Computed values

compound & system & functional & remark & result \\
\hline
P6₃mc phase of InN with 2.78% of its indium atoms replaced by silicon (8.9×10²⁰ cm⁻³) & neutral dopants in a periodic supercell, undoped r2SCAN lattice parameters, without SOC & DFT (r2SCAN) & not checked against measurements & band velocity relative to the undoped band's (corrected for the array's band folding, at the Fermi surface) 0.99; spectral weight kept by the unfolded band (at the Fermi surface) 95 %; share of the band on Si (at the Fermi surface) 0.7 %; share of the band on the replaced atom before doping (at the Fermi surface) 1.1 % \\
InSb (F-43m) with Zn on 6.25% of the In sites (9.0×10²⁰ cm⁻³) & periodic array of neutral dopants, at the undoped r2SCAN+rVV10 lattice, no spin-orbit coupling & TASK on r2SCAN geometries & not checked against measurements & band velocity relative to the undoped band's (corrected for the array's band folding, at the Fermi surface) 1; spectral weight kept by the unfolded band (at the Fermi surface) 96 %; share of the band on Zn (at the Fermi surface) 2.1 %; share of the band on the replaced atom before doping (at the Fermi surface) 1.3 % \\
lead-doped GaAs (F-43m) with a dopant concentration of 3.4×10²⁰ atoms/cm³ (1.56% of the gallium replaced) & neutral dopants in a periodic supercell, undoped r2SCAN lattice parameters, without SOC & DFT (r2SCAN) & not checked against measurements; its carriers are neither clearly free nor bound & band velocity relative to the undoped band's (corrected for the array's band folding, conduction band, at the level that one electron per dopant would reach) 0.97; spectral weight kept by the unfolded band (conduction band, at the level that one electron per dopant would reach) 81 %; share of the band on Pb (conduction band, at the level that one electron per dopant would reach) 0.9 %; share of the band on the replaced atom before doping (conduction band, at the level that one electron per dopant would reach) 0.9 % \\
InGaZnO4 (R3m) with Re on 11.1% of the In sites (1.4×10²¹ cm⁻³) & crystal with Ga and Zn in separate layers, periodic array of neutral dopants, at the undoped r2SCAN lattice, no spin-orbit coupling & TASK on r2SCAN geometries & not checked against measurements & band velocity relative to the undoped band's (corrected for the array's band folding, at the Fermi surface) 0.90; spectral weight kept by the unfolded band (at the Fermi surface) 88 %; share of the band on Re (at the Fermi surface) 7.6 %; share of the band on the replaced atom before doping (at the Fermi surface) 2.8 % \\
4H-SiC (P63mc) doped with 3.8×10²⁰ cm⁻³ Al (0.781% of the C sublattice) & dopants: neutral and periodic, site: quasi-cubic, neighbors: 4 Si, lattice: undoped r2SCAN, site symmetry: 3m, SOC: off & DFT (r2SCAN) & not checked against measurements; another form is close in energy, and other methods may prefer it & band velocity relative to the undoped band's (corrected for the array's band folding, valence band, at the level that one hole per dopant would reach) 0.98; spectral weight kept by the unfolded band (valence band, at the level that one hole per dopant would reach) 84 %; share of the band on Al (valence band, at the level that one hole per dopant would reach) 0.1 %; share of the band on the replaced atom before doping (valence band, at the level that one hole per dopant would reach) 0.6 % \\
Pmc21 MgZnO2 doped with 1.3×10^21 cm^-3 Cl on O sites (3.12% substitution) & ordered alloy, periodic array of neutral dopants, site beside 2 Mg and 2 Zn, at the undoped r2SCAN lattice, site symmetry m, no spin-orbit coupling & HSE06 on r2SCAN geometries & not checked against measurements; another form is close in energy, and other methods may prefer it & band velocity relative to the undoped band's (corrected for the array's band folding, at the Fermi surface) 1.02; spectral weight kept by the unfolded band (at the Fermi surface) 98 %; share of the band on Cl (at the Fermi surface) 1.8 %; share of the band on the replaced atom before doping (at the Fermi surface) 2.0 % \\
anatase TiO2 (I41/amd) with Ta on 3.12% of the Ti sites (9.1×10²⁰ cm⁻³) & periodic array of neutral dopants, at the undoped r2SCAN lattice, no spin-orbit coupling & DFT (r2SCAN) & not checked against measurements & band velocity relative to the undoped band's (corrected for the array's band folding, at the Fermi surface) 1; spectral weight kept by the unfolded band (at the Fermi surface) 99 %; share of the band on Ta (at the Fermi surface) 1.0 %; share of the band on the replaced atom before doping (at the Fermi surface) 3.0 % \\
Zn2SnO4 (P4122) with Sb/(Sb+Sn) = 6.25% (7.7×10²⁰ cm⁻³) & neutral dopants in a periodic supercell, undoped r2SCAN lattice parameters, without SOC & LAK on r2SCAN geometries & not checked against measurements & band velocity relative to the undoped band's (corrected for the array's band folding, at the Fermi surface) 1; spectral weight kept by the unfolded band (at the Fermi surface) 97 %; share of the band on Sb (at the Fermi surface) 4.6 %; share of the band on the replaced atom before doping (at the Fermi surface) 1.4 % \\
AlP (F-43m) at 6.25% Te occupancy of the P site (1.5×10²¹ Te atoms per cm³) & neutral dopants in a periodic supercell, undoped r2SCAN lattice parameters, without SOC & LAK on r2SCAN geometries & not checked against measurements & band velocity relative to the undoped band's (corrected for the array's band folding, at the Fermi surface) 1.05; spectral weight kept by the unfolded band (at the Fermi surface) 89 %; share of the band on Te (at the Fermi surface) 4.9 %; share of the band on the replaced atom before doping (at the Fermi surface) 2.6 % \\
copper-doped CdTe (F-43m) with a dopant concentration of 4.5×10²⁰ atoms/cm³ (3.12% of the cadmium replaced) & periodic impurity array (q = 0), undoped r2SCAN+rVV10 latt. params., w/o SOC & LAK on r2SCAN geometries & not checked against measurements; the mass is rough, as the band is strongly mixed & band velocity relative to the undoped band's (corrected for the array's band folding, at the Fermi surface) 0.90 \\
rutile GeO2 (P42/mnm) with Cl on 2.08% of the O sites (1.5×10²¹ cm⁻³) & periodic array of neutral dopants, at the undoped r2SCAN lattice, no spin-orbit coupling & TASK on r2SCAN geometries & not checked against measurements & band velocity relative to the undoped band's (corrected for the array's band folding, at the Fermi surface) 0.99; spectral weight kept by the unfolded band (at the Fermi surface) 91 %; share of the band on Cl (at the Fermi surface) 2.2 %; share of the band on the replaced atom before doping (at the Fermi surface) 0.9 % \\
3C-SiC (F-43m) with Pb on 6.25% of the Si sites (3.0×10²¹ cm⁻³) & periodic array of neutral dopants, at the undoped r2SCAN lattice, no spin-orbit coupling & TASK on r2SCAN geometries & not checked against measurements & band velocity relative to the undoped band's (corrected for the array's band folding, conduction band, at the level that one electron per dopant would reach) 0.96; spectral weight kept by the unfolded band (conduction band, at the level that one electron per dopant would reach) 94 %; share of the band on Pb (conduction band, at the level that one electron per dopant would reach) 6.4 %; share of the band on the replaced atom before doping (conduction band, at the level that one electron per dopant would reach) 4.7 % \\